GaAl3B2P6 in Cm, -1.5% biaxial strain in the (100) plane
functional: PET-MAD-S 1.6 (machine-learned potential)
E(ε) − E(0): 4.940 meV per atom
average in-plane stress (tensile positive): -3.109 GPa